Computed values

compound & space group & system & method & result \\
\hline
cubic Laves phase TiCo$_2$ & - & - & HSE06 & density of states within about 0.4 eV of the Fermi level 0.897 states/eV per atom \\
ZrTaW$_4$ & #186 & - & LDA (VWN) & density of states within about 0.4 eV of the Fermi level 0.656 states/eV per atom \\
Au$_5$Sn & #155 & Be$_{Sn}$, site fraction 1/4 & BEEF-vdW & density of states within about 0.4 eV of the Fermi level 0.276 states/eV per atom \\
MoCoGe$_4$ & #26 & - & PBEsol & density of states within about 0.4 eV of the Fermi level 0.420 states/eV per atom \\
Cu3Au-type VIr$_3$ & - & - & PBEsol & density of states within about 0.4 eV of the Fermi level 0.679 states/eV per atom \\
RhPt$_2$Zn & #65 & Ni$_{Rh}$, site fraction 1/8 & PBEsol & density of states within about 0.4 eV of the Fermi level 0.754 states/eV per atom \\
AlB2-type NbB$_2$ & - & - & LDA & density of states within about 0.4 eV of the Fermi level 0.330 states/eV per atom \\
Ag$_2$Ti$_2$HfS$_6$ & #162 & Mg$_{Ti}$, 25% Mg doping & r2SCAN & density of states within about 0.4 eV of the Fermi level 0.450 states/eV per atom \\
Sb$_{10}$Se$_3$ & #166 & - & r2SCAN+D3(BJ)-ATM & density of states within about 0.4 eV of the Fermi level 0.144 states/eV per atom \\
WN & #186 & - & PBEsol & density of states within about 0.4 eV of the Fermi level 0.395 states/eV per atom \\
ScRu$_2$Ge$_2$ & #139 & Ga$_{Ge}$, 10% Ga doping & PBEsol & density of states within about 0.4 eV of the Fermi level 0.624 states/eV per atom \\
Au$_9$Ag$_2$Sn & #123 & - & HSEsol & density of states within about 0.4 eV of the Fermi level 0.277 states/eV per atom \\
Hf$_3$NbAl$_8$ & #8 & Ga$_{Al}$ (site 2 of 4), site fraction 1/24 & r2SCAN+SOC & density of states within about 0.4 eV of the Fermi level 0.382 states/eV per atom \\
NiAl2O4 & I41/amd & Au substituting for Al, 1 in 8 & r2SCAN & density of states within about 0.4 eV of the Fermi level 0.157 states/eV per atom; spin polarisation near the Fermi level -61.78 %; net spin moment of the cell 8.002 μB; largest spin moment on one atom 1.721 μB \\
D019 Ti3In & P63/mmc & Zr substituting for In, 16.7% Zr & r2SCAN & density of states within about 0.4 eV of the Fermi level 1.109 states/eV per atom \\
PuNi3 & R-3m & - & rVV10 & density of states within about 0.4 eV of the Fermi level 1.998 states/eV per atom; spin polarisation near the Fermi level 68.05 %; largest spin moment on one atom 4.521 μB \\